Computed values

| formula | space group | system | functional | thermopower S with 1e+18 carriers/cm³ at 900 K [μV/K] | thermopower S with 1e+19 carriers/cm³ at 900 K [μV/K] | thermopower S with 1e+20 carriers/cm³ at 900 K [μV/K] | thermopower S with 1e+21 carriers/cm³ at 900 K [μV/K] |
|---|---|---|---|---|---|---|---|
| Sr$_{7}$H$_{12}$Br$_{2}$ | P-6, #174 | electron carriers | HSE06 with spin–orbit coupling | -788 | -590 | -392 | -202 |